Computed values

Ti2AlN (space group P63/mmc), In migration by the vacancy mechanism, on Al's site, paired with a vacancy of Al / r2SCAN (remark: not checked against measurements) / impurity–vacancy binding energy (positive if attractive) 0.17 eV
Mo3Si (space group Pm-3n), Zn migration by the vacancy mechanism, on Mo's site, paired with a vacancy of Mo / RPBE on r2SCAN geometries (remark: not checked against measurements) / impurity–vacancy binding energy (positive if attractive) 0.67 eV